Calculated properties

* reduced-density amorphous InGaZnO4 (ρ = 5.24 g cm⁻³), Ga atom (bonded to 4 O; 3.98 Å from the defect) at interstitial H (charge -1; as a hydroxyl; nearest metals Zn at 2.4 Å, Zn at 2.5 Å, Zn at 2.6 Å, In at 3.1 Å and Ga at 3.3 Å): r2SCAN (remark: not checked against measurements; a learned potential made the glass; metals trap two of the electrons, and in HSE06 such forms are almost never as stable as charge +1; includes a lasting rearrangement of the glass; without the cell's charged background, about 0.2 eV higher per unit of positive charge; with the core hole its sign may differ) initial-state Ga 1s core-level binding energy shift relative to the Ga average in the defect-free film -0.28 eV, initial-state Ga 1s core-level binding energy shift relative to the same atom in the defect-free structure -0.29 eV
* amorphous oxide of Ga and Zn in the atomic ratio 2:1, Ga atom (bonded to 4 O; 2.70 Å from the defect) at interstitial H (charge -1; as a hydroxyl; nearest metals Ga at 2.4 Å, Zn at 2.4 Å, Ga at 2.7 Å, Ga at 2.9 Å and Ga at 2.9 Å): r2SCAN (remark: not checked against measurements; a learned potential made the glass; metals trap two of the electrons, and in HSE06 such forms are almost never as stable as charge +1; includes a lasting rearrangement of the glass; without the cell's charged background, about 0.2 eV higher per unit of positive charge; with the core hole its sign may differ) initial-state Ga 1s core-level binding energy shift relative to the Ga average in the defect-free film -0.02 eV, initial-state Ga 1s core-level binding energy shift relative to the same atom in the defect-free structure 0.12 eV
* amorphous In-Ga-Zn-O (In:Ga:Zn = 1:1:2), Ga atom (bonded to 4 O; 3.40 Å from the defect) at an O vacancy (charge +2; the missing O was bonded to 1 In and 3 Zn; nearest metals In at 2.1 Å, Zn at 2.3 Å, Zn at 2.5 Å, Zn at 2.8 Å and Ga at 3.4 Å): r2SCAN (remark: not checked against measurements; a learned potential made the glass; without the cell's charged background, about 0.2 eV higher per unit of positive charge; with the core hole its sign may differ) initial-state Ga 1s core-level binding energy shift relative to the Ga average in the defect-free film -0.19 eV, initial-state Ga 1s core-level binding energy shift relative to the same atom in the defect-free structure 0.01 eV
* amorphous In-Ga-Zn-O (In:Ga:Zn = 3:1:2), Ga atom (neighbours O at 1.83, 1.86 and 1.93 Å; H at 1.58 Å; nearest metal Zn at 2.98 Å; 1.58 Å from the defect) at interstitial H (charge -1; as H on metal; nearest metals Ga at 1.6 Å, In at 2.2 Å, Zn at 3.2 Å, Zn at 3.3 Å and Zn at 3.3 Å): r2SCAN (remark: not checked against measurements; a learned potential made the glass; usually not the lowest form at this charge; without the cell's charged background, about 0.2 eV higher per unit of positive charge; with the core hole its sign may differ) initial-state Ga 1s core-level binding energy shift relative to the Ga average in the defect-free film -0.15 eV, initial-state Ga 1s core-level binding energy shift relative to the same atom in the defect-free structure 0.10 eV
* amorphous In-Ga-Zn-O (In:Ga:Zn = 1:3:2), Ga atom (bonded to 4 O; 3.88 Å from the defect) at interstitial H (charge -1; as a hydroxyl; nearest metals Zn at 2.2 Å, Ga at 2.5 Å, Ga at 2.7 Å, In at 2.8 Å and Ga at 3.0 Å): r2SCAN (remark: not checked against measurements; a learned potential made the glass; it may ionize in a larger cell; metals trap two of the electrons, and in HSE06 such forms are almost never as stable as charge +1; includes a lasting rearrangement of the glass; without the cell's charged background, about 0.2 eV higher per unit of positive charge; with the core hole its sign may differ) initial-state Ga 1s core-level binding energy shift relative to the Ga average in the defect-free film -0.17 eV, initial-state Ga 1s core-level binding energy shift relative to the same atom in the defect-free structure 0.08 eV
* amorphous oxide of In and Ga in the atomic ratio 1:2, Ga atom (bonded to 4 O; to 5 O without the defect; 2.03 Å from the defect) at an O vacancy (charge +2; the missing O was bonded to 1 In and 2 Ga; nearest metals In at 1.9 Å, Ga at 2.0 Å, Ga at 2.1 Å, In at 3.3 Å and In at 3.4 Å): r2SCAN (remark: not checked against measurements; a learned potential made the glass; includes a lasting rearrangement of the glass; without the cell's charged background, about 0.2 eV higher per unit of positive charge; with the core hole its sign may differ) initial-state Ga 1s core-level binding energy shift relative to the Ga average in the defect-free film 0.14 eV, initial-state Ga 1s core-level binding energy shift relative to the same atom in the defect-free structure 0.38 eV
* amorphous In-Ga-Zn-O (In:Ga:Zn = 1:2:1), Ga atom (neighbours O at 1.82, 1.85, 1.88 and 1.91 Å; nearest metal Ga at 2.74 Å), melt-quench model no. 1, without defects: r2SCAN (remark: not checked against measurements; a learned potential made the glass) initial-state Ga 1s core-level binding energy shift relative to the Ga average in the defect-free film 0.09 eV
* Ga2O3 (amorphous), Ga atom (bonded to 4 O; 3.97 Å from the defect) at an O vacancy holding two H (charge 0; as two H on metals; the missing O was bonded to 4 Ga; nearest metals Ga at 1.8 Å, Ga at 2.1 Å, Ga at 2.2 Å, Ga at 2.3 Å and Ga at 3.2 Å): r2SCAN (remark: not checked against measurements; a learned potential made the glass; with the core hole its sign may differ) initial-state Ga 1s core-level binding energy shift relative to the Ga average in the defect-free film -0.33 eV, initial-state Ga 1s core-level binding energy shift relative to the same atom in the defect-free structure 0.11 eV
* amorphous oxide of Ga and Zn in the atomic ratio 1:1, Ga atom (bonded to 4 O; 3.67 Å from the defect) at interstitial H (charge -1; as H on metal; nearest metals Ga at 1.6 Å, Zn at 2.4 Å, Ga at 3.0 Å, Ga at 3.2 Å and Zn at 3.3 Å): r2SCAN (remark: not checked against measurements; a learned potential made the glass; usually not the lowest form at this charge; without the cell's charged background, about 0.2 eV higher per unit of positive charge; with the core hole its sign may differ) initial-state Ga 1s core-level binding energy shift relative to the Ga average in the defect-free film 0.00 eV, initial-state Ga 1s core-level binding energy shift relative to the same atom in the defect-free structure 0.03 eV
* amorphous Ga-Zn oxide (Ga:Zn = 5:1), Ga atom (bonded to 5 O; 2.52 Å from the defect) at interstitial H (charge +1; as a hydroxyl; nearest metals Ga at 2.5 Å, Ga at 2.5 Å, Zn at 2.5 Å, Zn at 2.5 Å and Ga at 2.6 Å): r2SCAN (remark: not checked against measurements; a learned potential made the glass; includes a lasting rearrangement of the glass; without the cell's charged background, about 0.2 eV higher per unit of positive charge; with the core hole its sign may differ) initial-state Ga 1s core-level binding energy shift relative to the Ga average in the defect-free film 0.47 eV, initial-state Ga 1s core-level binding energy shift relative to the same atom in the defect-free structure -0.08 eV
* amorphous In-Ga-Zn oxide (In:Ga:Zn = 5:1:3), Ga atom (bonded to 4 O; 3.43 Å from the defect) at an O vacancy (charge 0; the missing O was bonded to 1 Ga and 2 Zn; nearest metals Ga at 1.6 Å, Zn at 1.7 Å, Zn at 1.8 Å, In at 3.0 Å and Ga at 3.4 Å): r2SCAN (remark: not checked against measurements; a learned potential made the glass; with the core hole its sign may differ) initial-state Ga 1s core-level binding energy shift relative to the Ga average in the defect-free film 0.51 eV, initial-state Ga 1s core-level binding energy shift relative to the same atom in the defect-free structure -0.09 eV